When AlGeSe (P-3m1) is calculated with r2SCAN+rVV10, the heat of formation is -0.58 eV per atom.
We ran r2SCAN meta-GGA on Cr4CH3 (R-3m) and found that its heat of formation is 0.02 eV per atom.
We ran DFT (PBEsol) on K4InTi4SbTe8 (#156) and found that its heat of formation is -0.71 eV per atom.
We ran r2SCAN meta-GGA on Li4Rh2B (#139) and found that its heat of formation is -0.23 eV per atom.